Computed values

| Compound | Space group | Case | Theory | E_vac − E_VBM [eV] | lab value |
|---|---|---|---|---|---|
| GaAlAs2 | Cm | (010) surface, 4.0 Å film | DFT (PBEsol) | 5.46 | - |
| galena (PbS) | Fm-3m | (001) surface, 6.0 Å film | DFT (PBE) | 4.47 | PbS (Fm-3m): ionisation energy 5 eV (photoemission threshold) |